HSE predicts that AuMgCs2As [#63] has a calculated minimum vertical gap between the valence and conduction bands of 0.33 eV and a calculated band gap in the presence of spin-orbit coupling of 0.37 eV.
HSE predicts that tantalum(V) oxybromide (TaOBr3) [#136] has a calculated minimum vertical gap between the valence and conduction bands of 3.32 eV.